In-Ga-Zn oxide (amorphous, 1:4:1 metal atomic ratio), Ga atom (bonded to 4 O; to 5 O without the defect; 3.50 Å from the defect) at interstitial H (charge -1; as H on metal; nearest metals Zn at 1.6 Å, Ga at 1.8 Å, Ga at 2.7 Å, Ga at 3.4 Å and Ga at 3.4 Å); r²SCAN (remark: not checked against measurements; a learned potential made the glass; usually not the lowest form at this charge; without the cell's charged background, about 0.2 eV higher per unit of positive charge; with the core hole its sign may differ); initial-state Ga 1s binding-energy shift (relative to its element's mean in the defect-free film): 0.07 eV; initial-state Ga 1s binding-energy shift (relative to the same atom without the defect): -0.02 eV
amorphous-phase InGaZnO4, Ga atom (with a share of the trapped electrons; neighbours O at 1.83, 1.89 and 1.91 Å; nearest metal In at 2.66 Å; 1.68 Å from the defect) at an O vacancy (charge 0; the missing O was bonded to 1 In, 1 Ga and 1 Zn; nearest metals In at 1.6 Å, Ga at 1.7 Å, Zn at 2.2 Å, Zn at 3.0 Å and Ga at 3.6 Å); r²SCAN (remark: not checked against measurements; a learned potential made the glass; with the core hole its sign may differ); initial-state Ga 1s binding-energy shift (relative to its element's mean in the defect-free film): 0.53 eV; initial-state Ga 1s binding-energy shift (relative to the same atom without the defect): 0.44 eV
amorphous In-Ga-Zn oxide (In:Ga:Zn = 2:1:1), Ga atom (bonded to 4 O; 3.46 Å from the defect) at an O vacancy (charge +2; the missing O was bonded to 2 In and 1 Ga; nearest metals In at 2.3 Å, Ga at 2.4 Å, In at 2.4 Å, In at 2.7 Å and Ga at 3.5 Å); r²SCAN (remark: not checked against measurements; a learned potential made the glass; includes a lasting rearrangement of the glass; without the cell's charged background, about 0.2 eV higher per unit of positive charge; with the core hole its sign may differ); initial-state Ga 1s binding-energy shift (relative to its element's mean in the defect-free film): 0.29 eV; initial-state Ga 1s binding-energy shift (relative to the same atom without the defect): 0.16 eV
non-crystalline Ga-Zn oxide of metal composition Ga:Zn = 5:1, Ga atom (bonded to 4 O; 3.74 Å from the defect) at interstitial H (charge -1; as H on metal; nearest metals Ga at 1.6 Å, Ga at 2.5 Å, Ga at 2.8 Å, Ga at 3.0 Å and Ga at 3.3 Å); r²SCAN (remark: not checked against measurements; a learned potential made the glass; usually not the lowest form at this charge; without the cell's charged background, about 0.2 eV higher per unit of positive charge; with the core hole its sign may differ); initial-state Ga 1s binding-energy shift (relative to its element's mean in the defect-free film): -0.07 eV; initial-state Ga 1s binding-energy shift (relative to the same atom without the defect): -0.05 eV
In-Ga-Zn oxide (amorphous, 3:1:1 metal atomic ratio), Ga atom (bonded to 4 O; 2.35 Å from the defect) at an O vacancy holding two H (charge +2; as one H on metal and a hydroxyl; the missing O was bonded to 3 In and 1 Ga; nearest metals Ga at 1.7 Å, In at 2.3 Å, In at 2.6 Å, In at 2.9 Å and In at 3.3 Å); r²SCAN (remark: not checked against measurements; a learned potential made the glass; without the cell's charged background, about 0.2 eV higher per unit of positive charge; with the core hole its sign may differ); initial-state Ga 1s binding-energy shift (relative to its element's mean in the defect-free film): 0.04 eV; initial-state Ga 1s binding-energy shift (relative to the same atom without the defect): 0.24 eV
non-crystalline In-Ga oxide of metal composition In:Ga = 1:5, Ga atom (bonded to 4 O; 3.54 Å from the defect) at an O vacancy (charge +2; the missing O was bonded to 4 Ga; nearest metals Ga at 2.2 Å, Ga at 2.2 Å, Ga at 2.5 Å, Ga at 2.7 Å and Ga at 3.5 Å); r²SCAN (remark: not checked against measurements; a learned potential made the glass; without the cell's charged background, about 0.2 eV higher per unit of positive charge; with the core hole its sign may differ); initial-state Ga 1s binding-energy shift (relative to its element's mean in the defect-free film): -0.24 eV; initial-state Ga 1s binding-energy shift (relative to the same atom without the defect): -0.43 eV
amorphous-phase Ga2O3, Ga atom (bonded to 5 O; 2.92 Å from the defect) at interstitial H (charge -1; as H on metal; nearest metals Ga at 1.5 Å, Ga at 2.7 Å, Ga at 2.9 Å, Ga at 3.1 Å and Ga at 3.4 Å); r²SCAN (remark: not checked against measurements; a learned potential made the glass; usually not the lowest form at this charge; without the cell's charged background, about 0.2 eV higher per unit of positive charge; with the core hole its sign may differ); initial-state Ga 1s binding-energy shift (relative to its element's mean in the defect-free film): -0.13 eV; initial-state Ga 1s binding-energy shift (relative to the same atom without the defect): 0.05 eV
non-crystalline Ga-Zn oxide of metal composition Ga:Zn = 1:1, Ga atom (bonded to 4 O; 2.97 Å from the defect) at an O vacancy holding one H (charge +1; as H on metal; the missing O was bonded to 2 Ga and 2 Zn; nearest metals Zn at 1.8 Å, Zn at 2.0 Å, Ga at 2.5 Å, Zn at 3.0 Å and Ga at 3.0 Å); r²SCAN (remark: not checked against measurements; a learned potential made the glass; without the cell's charged background, about 0.2 eV higher per unit of positive charge; with the core hole its sign may differ); initial-state Ga 1s binding-energy shift (relative to its element's mean in the defect-free film): 0.12 eV; initial-state Ga 1s binding-energy shift (relative to the same atom without the defect): 0.32 eV
In-Ga-Zn oxide (amorphous, 1:1:2 metal atomic ratio), Ga atom (bonded to 6 O; 3.71 Å from the defect) at an O vacancy (charge 0; the missing O was bonded to 1 In, 1 Ga and 2 Zn; nearest metals Zn at 1.6 Å, Zn at 1.7 Å, In at 2.1 Å, Ga at 2.9 Å and Ga at 3.7 Å); r²SCAN (remark: not checked against measurements; a learned potential made the glass; includes a lasting rearrangement of the glass; with the core hole its sign may differ); initial-state Ga 1s binding-energy shift (relative to its element's mean in the defect-free film): -0.54 eV; initial-state Ga 1s binding-energy shift (relative to the same atom without the defect): 0.21 eV
amorphous In-Ga-Zn oxide (In:Ga:Zn = 1:3:2), Ga atom (bonded to 4 O; 3.50 Å from the defect) at an O vacancy holding one H (charge -1; as H on metal; the missing O was bonded to 2 In and 1 Ga; nearest metals In at 1.4 Å, In at 1.8 Å, Ga at 2.3 Å, Zn at 3.4 Å and Zn at 3.4 Å); r²SCAN (remark: not checked against measurements; a learned potential made the glass; metals trap two of the electrons, and in HSE06 such forms are almost never as stable as charge +1; without the cell's charged background, about 0.2 eV higher per unit of positive charge; with the core hole its sign may differ); initial-state Ga 1s binding-energy shift (relative to its element's mean in the defect-free film): 0.09 eV; initial-state Ga 1s binding-energy shift (relative to the same atom without the defect): 0.15 eV
non-crystalline In-Ga oxide of metal composition In:Ga = 1:1, Ga atom (bonded to 4 O; 2.82 Å from the defect) at interstitial H (charge -1; as a hydroxyl; nearest metals Ga at 2.5 Å, In at 2.7 Å, Ga at 2.8 Å, In at 3.1 Å and Ga at 3.3 Å); r²SCAN (remark: not checked against measurements; a learned potential made the glass; it may ionize in a larger cell; metals trap two of the electrons, and in HSE06 such forms are almost never as stable as charge +1; includes a lasting rearrangement of the glass; without the cell's charged background, about 0.2 eV higher per unit of positive charge; with the core hole its sign may differ); initial-state Ga 1s binding-energy shift (relative to its element's mean in the defect-free film): -0.05 eV; initial-state Ga 1s binding-energy shift (relative to the same atom without the defect): 0.01 eV